First-principles data

PBEsol gives the Ta interstitial in cubic boron phosphide (charge state +1) (remark: from a small supercell, whose images affect the defect strongly) a minimum principal value of the onsite force-constant tensor Φii of the tantalum atom of 33.2 eV/Å², a middle eigenvalue of the on-site force-constant matrix of Ta of 33.2 eV/Å² and an on-site IFC of Ta (stiffest axis) of 47.1 eV/Å².